LiIn3As2Se2 [P-4m2] by hybrid DFT (HSE06) => calculated VBM–CBM gap 0.95 eV
monoclinic ordered Sn₀.₂₅Si₀.₂₅Ge₀.₅ [C2/m], (001) in-plane biaxial strain of -1% by PET-OMat-S (machine-learned potential) => atomic volume 25.4 A^3/atom
gallium telluride, 2D form, under an in-plane biaxial strain of +2% by DFT-PBEsol => wavenumber of the lowest-lying optical phonon at the Brillouin zone centre (negative if imaginary) 43.14 cm^-1
tetragonal Co₂PtPd₂Si₅ [P4mm] by DFT (LDA) => electronic density of states near the Fermi level (within about 0.2 eV) 0.502 states/eV per atom
monoclinic Ga₃AlAs₃Sb [Cm], +0.8% [001] uniaxial strain by HSE06@PBE => calculated lowest direct band-gap energy E_dir 0.988 eV
rutile titanium dioxide, (001) in-plane biaxial strain of +0.5% by MACE-MPA-0 (machine-learned potential) => total energy per atom referenced to zero strain 0.538 meV/atom, average in-plane stress (σ_xx + σ_yy)/2 (tensile > 0) 1.601 GPa
tetragonal ordered InP₀.₅As₀.₅ [P4̄m2], strained +2.4% in shear between [110] and [001] by DFT-PBEsol => wavenumber of the lowest-lying optical phonon at the Brillouin zone centre (negative if imaginary) 55.78 cm^-1
SnGeTe2 [P4/mmm] by DFT-PBEsol => ΔH_f -0.16 eV atom⁻¹